Within r2SCAN meta-GGA, rhombohedral InGaZnO4 (R3m) with Hf substituting for 25% of the Ga (3.1×10²¹ dopants per cm³) (non-SOC calculation, crystal with distinct Ga and Zn layers, ordered array of charge-neutral dopants, undoped lattice constants from r2SCAN) (remark: the same calculation in HSE06 missed its lab check) is found to have a computed change in the band gap (undoped host with as many electrons in jellium) of -0.003 eV, a rise of the absorption edge (undoped host with as many electrons in jellium) of 1.999 eV, an optical effective mass (undoped host with as many electrons in jellium) of 0.656 m_e and a unscreened plasma energy (undoped host with as many electrons in jellium) of 2.54 eV. Si3Ge (P-4m2) with As on 3.12% of the Ge sites (3.8×10²⁰ cm⁻³) (ordered alloy, periodic array of neutral dopants, at the undoped r2SCAN lattice, no spin-orbit coupling) was studied in r2SCAN meta-GGA (remark: the same calculation in HSE06 missed its lab check), where its computed change in the band gap (undoped host with as many electrons in jellium) equals 0.000 eV. Within HSE06 on r2SCAN geometries, the P63mc phase of ZnO incorporating 1.2×10²¹ Lu atoms per cm³ in place of 2.78% of its Zn atoms (periodically doped with neutral impurities, r2SCAN cell parameters from before doping, excluding SOC) (remark: this method missed its lab check) is found to have a computed change in the band gap (undoped host with as many electrons in jellium) of -0.136 eV, a rise of the absorption edge (undoped host with as many electrons in jellium) of 1.223 eV, an optical effective mass (undoped host with as many electrons in jellium) of 0.437 m_e and a unscreened plasma energy (undoped host with as many electrons in jellium) of 1.93 eV. InP (F-43m) with Si on 1.56% of the In sites (3.1×10²⁰ cm⁻³) (periodic array of neutral dopants, at the undoped r2SCAN+rVV10 lattice, no spin-orbit coupling) was studied in TASK on r2SCAN geometries (remark: the same calculation in HSE06 missed its lab check), where its computed change in the band gap (undoped host with as many electrons in jellium) equals -0.012 eV.